Formula & Space group & Case & Method & Remark & Result \\
\hline
HNa₅O₃ & Cmc2₁, #36 & - & r2SCAN+rVV10 & - & mass density 2.31 g/cm³; E_hull (compound itself excluded from the hull) 29 meV/atom; cohesive energy 3.22 eV atom⁻¹ \\
Cd₆Sb₂Te₄Zn & C2, #5 & - & G0W0 with spin-orbit coupling & - & theoretical band gap 0.86 eV \\
O₄₈Si₂₁V₂Zn & C2, #5 & - & r2SCAN+rVV10 & - & rigidity modulus 36 GPa; modulus of elasticity 83 GPa \\
N₅Ti₄ & P1̄, #2 & (001)-oriented surface & r2SCAN meta-GGA & - & surface energy γ 1.32 J/m2 \\
FeRh₂Zn & P4/mmm, #123 & (102)-oriented surface & r2SCAN meta-GGA & - & workfunction 4.64 eV \\
AcNaSeTe & R3m, #160 & - & r2SCAN+rVV10 & - & mean atomic volume 33.1 Å3/atom \\
GdAlO3 & R-3c & - & r2SCAN meta-GGA & - & net spin moment 0.00 μB per atom \\
B₄LaW & Cmmm, #65 & compare: mixture & BEEF-vdW against the same mixture relaxed again & - & reaction energy for formation from competing phases with the BEEF-vdW functional 24 meV/atom \\
Ba₂CuMgPt₂ & P4̄m2, #115 & - & DFT (PBEsol) & - & mass density 8.66 g/cm³; E_hull (compound itself excluded from the hull) 76 meV/atom; N(EF) 0.37 per eV per atom \\
Ir₂S₂SnTe & P2₁, #4 & - & r2SCAN+rVV10 & - & mean atomic volume 18.6 Å3/atom \\
Cl₂S₃Si₂ & C2/m, #12 & - & HSE06 hybrid DFT & - & theoretical band gap 4.62 eV \\
Ca₃Cl₁₃KPb₃ & R3, #146 & - & r2SCAN meta-GGA & - & rigidity modulus 8 GPa; modulus of elasticity 21 GPa \\
Mg₃Ni₄O₂₄ScTi₈ & R3, #146 & - & r2SCAN meta-GGA & - & ΔHf -2.89 eV atom⁻¹ \\
Sc2Ti3Si4 & Pnma & - & r2SCAN meta-GGA & - & ΔHf -0.86 eV atom⁻¹ \\
Cu₆O₈Pd & Immm, #71 & (011)-oriented surface, slab: large & r2SCAN meta-GGA & - & DFT-r2SCAN H₂O adsorption energy -1.29 eV; DFT-r2SCAN NH₃ adsorption energy -1.52 eV; adsorption energy of H₂O relative to that of NH₃ at the r²SCAN level 0.24 eV \\
ordered Mg₀.₂₅Hg₀.₂₅Zn₀.₅Se & I4̄2m, #121 & - & r2SCAN+rVV10 & - & mean atomic volume 24.8 Å3/atom \\
Ni₃Si₄Zr₂ & Cmce, #64 & (131)-oriented surface, NM calculation & r2SCAN meta-GGA & - & workfunction 4.56 eV \\
Ba₃NTe & Cmcm, #63 & - & r2SCAN meta-GGA & - & mass density 4.94 g/cm³; E_hull (compound itself excluded from the hull) 71 meV/atom; cohesive energy 3.77 eV atom⁻¹; N(EF) 0.16 per eV per atom \\
As₈Pd₃Pt & P2₁, #4 & - & r2SCAN+rVV10 & - & rigidity modulus 69 GPa; modulus of elasticity 177 GPa \\
Ti3Ga2N2 & P-3m1 & - & r2SCAN meta-GGA & - & mass density 5.98 g/cm³; E_hull (compound itself excluded from the hull) 117 meV/atom; cohesive energy 5.41 eV atom⁻¹; N(EF) 0.36 per eV per atom \\
Li₃Ni₂Zn₈ & I4̄3m, #217 & (110)-oriented surface & r2SCAN meta-GGA & on (110), next to Li, Ni and Zn & r2SCAN energy of H₂O fragments coadsorbed on neighboring sites -1.47 eV \\
B₂₄Li₅Ti₁₀ & P2/m, #10 & - & r2SCAN meta-GGA & - & ΔHf -0.89 eV atom⁻¹ \\
N₁₆SnZr₁₁ & Pm, #6 & - & r2SCAN meta-GGA & - & rigidity modulus 96 GPa; modulus of elasticity 248 GPa \\
BiKSTe & P2₁/c, #14 & - & r2SCAN+rVV10 & - & mean atomic volume 32.1 Å3/atom \\
As₂Co₂O₅ & C2, #5 & - & r2SCAN+U & - & net spin moment 0.00 μB per atom \\
Ni3Ga2Al & P212121 & - & r2SCAN meta-GGA & - & net spin moment 0.00 μB per atom \\
AlAs₂Tl & I4̄2d, #122 & - & HSE06 hybrid DFT & - & theoretical band gap 0.65 eV \\
Cu₃K₃S₇W₂ & P2₁, #4 & - & r2SCAN meta-GGA & - & incompressibility 25 GPa \\
AsCd₂Cs₂I₃ & P4̄m2, #115 & - & r2SCAN+rVV10 & - & mean atomic volume 39.7 Å3/atom \\
Cu2MoTe4 & I-42m & - & r2SCANh & - & theoretical band gap 0.99 eV \\
Sc4Ir3Hg2 & I4/mmm & (110) surface & r2SCAN meta-GGA & on (110), with the saddle 0.07 eV below the gas & energy barrier for dissociating gaseous H₂ on the surface (r²SCAN) 0 eV \\
orthorhombic yttrium monoaluminate & - & - & HSE06 hybrid DFT & - & theoretical band gap 7.43 eV \\